Simulation summary

crystal & symmetry & method & elastic constant C33 [GPa] & elastic constant C44 [GPa] & Poisson's ratio (Hill average) & longitudinal speed of sound in a polycrystal [km/s] & transverse speed of sound in a polycrystal [km/s] & elastic Debye temperature [K] \\
\hline
BaMgAg2Nb2O8 & P-3 & r2SCAN & 134.3 & 30.34 & 0.337 & 4.869 & 2.416 & 330.2 \\
LuYAsSb & R3m & r2SCAN & 125.4 & 63.53 & 0.226 & 4.374 & 2.603 & 288.7 \\
ordered TaNiAl₀.₅In₀.₅ & P4̄m2 & r2SCAN & 301.7 & 86.61 & 0.264 & 5.303 & 3.001 & 389.4 \\
TiZnGa & P6₃/mmc & PBEsol & 203.4 & 96.29 & 0.216 & 5.937 & 3.571 & 478.9 \\